[DFT (r2SCAN)] LuZrCo4B4 (P4/mmm, tetragonal): ΔE_f = -0.57 eV/atom
[DFT (r2SCAN)] BaCo2(PO4)2 (R-3, rhombohedral): ΔE_f = -2.34 eV/atom